Calculated properties

Within DFT-HSE06, Cl substituting for O in glassy Zr2Al2O7 (avg. over sites) (remark: this method failed its lab check; a learned potential made the glass; the carrier often lies away from the defect) is found to have a charge-state transition level (+1/0) referenced to the VBM of 4.31 eV, a donor ionization energy (+1/0) of 0.96 eV, an acceptor ionization energy (0/-1) of 4.42 eV, a charge-state transition level (0/-1) under the CBM of 0.85 eV, a charge-state transition level (+1/-1) referenced to the VBM of 4.37 eV and a charge-state transition level (+1/-1) under the CBM of 0.90 eV.

glassy In–Sn–Ge–O (12.4 at.% In, 12.4 at.% Sn, 10.6 at.% Ge and 64.6 at.% O) was studied in r2SCAN+rVV10 (remark: a learned potential made the glass; this method failed its lab check; its conductivities tend to be low), where its κAF(100 K) equals 0.411 W/(m·K), its κAF(150 K) equals 0.538 W/(m·K), its κAF(200 K) equals 0.623 W/(m·K), its κAF(250 K) equals 0.682 W/(m·K), its κAF(400 K) equals 0.776 W/(m·K) and its κAF(500 K) equals 0.805 W/(m·K).

Within DFT-r2SCAN, melt-quenched amorphous CoYHf (atomic ratio Co:Y:Hf = 73:19:8) (remark: a learned potential made the glass) is found to have a material density of 8.10 g/cm^3.

Within DFT-r2SCAN, melt-quenched amorphous ZrTiSi (atomic ratio Zr:Ti:Si = 50:19:31) (remark: a learned potential made the glass; this method failed its lab check) is found to have a total thermal conductivity (T = 600 K) of 7.86 W/(m·K).

melt-quenched amorphous MoTiAl (atomic ratio Mo:Ti:Al = 61:26:13) was studied in DFT-r2SCAN (remark: a learned potential made the glass; some cells are partly ordered; this method failed its lab check), where its total thermal conductivity (T = 600 K) equals 11.6 W/(m·K).

glassy Hf–Ti–Lu–O (16.3 at.% Hf, 10.1 at.% Ti, 8.3 at.% Lu and 65.3 at.% O) was studied in r2SCAN+rVV10 (remark: a learned potential made the glass), where its ion-clamped dielectric constant equals 4.60 and its static permittivity εs equals 24.2.

Within r2SCAN+rVV10, glassy GeAsPSe (atomic ratio Ge:As:P:Se = 16:44:7:33) (remark: a learned potential made the glass) is found to have a specific heat capacity in the harmonic approximation at 500 K of 0.334 J/(g K) and a specific heat capacity in the harmonic approximation at 600 K of 0.337 J/(g K).

melt-quenched amorphous NiZrSi (atomic ratio Ni:Zr:Si = 54:19:27) was studied in DFT-r2SCAN (remark: a learned potential made the glass), where its material density equals 7.15 g/cm^3.